Computed values

formula; space group; case; functional; remark; result
Pt3Cu4Ag; Pmmm; -; r²SCAN; -; magnetic moment per atom 0.0 μB per atom
chalcopyrite AgAlS2; -; -; r²SCANh; -; "high-frequency dielectric constant 5.02; frequency of the lowest-lying optic mode at the zone centre 39 cm⁻¹; frequency of the highest optical mode at the Γ point (LO–TO splitting included) 498 cm⁻¹"
Cu3MgFe2O8; C2/m; temperature: 300; r²SCAN+U; without scattering by electrons or spins; "lattice thermal conductivity along the most conductive direction at 300 K (BTE, r2SCAN+U) 19.06 W/mK; average lattice thermal conductivity of the isotopically pure crystal at 300 K (BTE, r2SCAN+U) 17.01 W/mK; a-axis lattice thermal conductivity κ_lat at 300 K (r2SCAN+U, phonon BTE) 17.83 W/mK; lattice thermal conductivity along the b axis at 300 K (BTE, r2SCAN+U) 19.06 W/mK; r²SCAN+U Boltzmann transport lattice thermal conductivity κ_lat along [001] at 300 K 13.70 W/mK"
MnP-type RuP; -; -; r²SCAN; -; "largest atom-resolved magnetic moment 0.26 μ_B; μ_0M 0.00 T; Fermi-level spin polarization magnitude 0.00 %; energetic preference for ferromagnetism over the lowest-lying alternative ordering -8 meV per magnetic atom"
(116) Pd5Cd3 surface; I4/mmm; -; r²SCAN+rVV10; -; surface energy σ 1.6 J m⁻²
Ga2SiTe; P-4m2; temperature: 300; r²SCAN; -; "lattice thermal conductivity along the most conductive direction at 300 K (BTE, r2SCAN) 18.75 W/mK; isotopically pure average lattice thermal conductivity at 300 K (r2SCAN, BTE) 17.43 W/mK; fractional four-phonon contribution to the inverse lifetime of heat-carrying phonons at 300 K from Boltzmann transport theory at the r2SCAN level 10.5 %; κ-weighted median phonon MFP (r2SCAN, BTE, 300 K) 92.1 nm; aa component of the lattice thermal conductivity tensor at 300 K (BTE with r2SCAN force constants) 18.75 W/mK; lattice contribution to the thermal conductivity along b at 300 K (Boltzmann transport, r2SCAN meta-GGA) 18.75 W/mK"
Sr2Co(SeO3)3; P-1; -; r²SCAN+U; -; "mass density 4.49 g/cm³; energy relative to the most stable decomposition products -8 meV/atom"
Sr2Ti3O8; C2/m; -; HSE; -; magnetic moment per atom 0.0 μB per atom
cubic double perovskite Ba2ZnWO6; -; -; r²SCAN0, of the electrons alone, at long wavelengths; -; "linear birefringence 0.000; refractive index 2.033"
Fe7Co; Im-3m; -; r²SCAN+rVV10; -; formation energy per atom -0.1 eV atom⁻¹
LuAuO2; R-3m; -; DD-RSH-CAM with spin-orbit coupling; -; calculated lowest direct band-to-band transition energy minus band gap in DD-RSH-CAM 0.00 eV
Na3Sn2; R-3m; -; Eliashberg theory (on r²SCAN's linear response, with PBEsol's spin-orbit correction); -; "λ × mean-squared phonon energy 39.7 meV²; Allen-Dynes logarithmic average frequency ω_ln (r2SCAN, any SOC correction included) 5.8 meV"
GaTiOF5; P1; -; HSE; -; calculated energy band gap 5.9 eV
Ca3PN; Pm-3m; -; r²SCAN's bands fitted to HSE06's (with spin-orbit coupling); -; band gap used in the calculation (HSE06 with spin-orbit coupling) 1.60 eV
(110) ordered Mg0.25Zn0.75Te surface; P-43m; -; r²SCAN; -; surface energy σ 0.3 J m⁻²
Rb2HgAsBr6; Fm-3m; -; G0W0@r²SCAN; -; "Fermi-level band narrowing in r2SCAN-based single-shot GW -4 %; G0W0 occupied bandwidth (r2SCAN starting point) 7.45 eV; G_0W_0(r²SCAN) QP spectral weight Z at the Fermi energy 0.684"
monoclinic Sr2SiO4; -; temperature: 300; GGA-PBEsol; -; κ_lat,c (300 K, BTE, PBEsol) 1.49 W/mK
PaPdGa5; P4/mmm; -; the Boltzmann equation for a metal (r²SCAN, scaled by Ziman's formula, with PBEsol's spin-orbit correction); -; Ziman resistivity ρ_e-ph at T = 77 K (r²SCAN plus SOC correction, if any) 3.73 μΩ-cm
Zr3SnO8; P1; temperature: 300, grain: 20; r²SCAN; -; c-axis phonon thermal conductivity κ_ph at T = 300 K (Boltzmann transport equation, r²SCAN meta-GGA) 6.10 W/mK
Ac5GaTe4; I4/m; -; r²SCAN+rVV10; -; formation energy per atom -1.6 eV atom⁻¹
GaMoO2; P2/c; -; r²SCAN; -; "photon-energy span of the hyperbolic band 1.55 eV; chroma C* 2; lightness in CIE L*a*b* colour space 79; colour coordinate a* -1; b* (yellowness/blueness) 1; lowest plasma energy E_p over electric-field directions 1.27 eV"
Ba2Pd(AsO4)2; C2/m; -; a photodiode's simulation (drift-diffusion, with HSE06's gap and AMSET on r²SCAN's bands); -; "photodetector bandwidth 0.08 GHz; efficiency-bandwidth product 0.07 GHz; saturation current density J_sat 15.1 A/cm²; quantum efficiency at a wavelength of 248 nm 80 %"
ZrNb4; C2/m; -; r²SCAN; -; "median-to-maximum ratio of the plasma frequencies along the three principal axes 0.97; total solar absorptance of a smooth, flat surface 30 %; visible light transmittance of a film 200 nm thick 0.00 %; plasmonic quality factor −ε_1/ε_2 at 555 nm 0.04; reflectivity at 555 nm 52 %; polarised reflectance contrast ΔR at 555 nm 2 points"
Sr3Nb4O12; Im-3; -; r²SCAN; -; K_0 185 GPa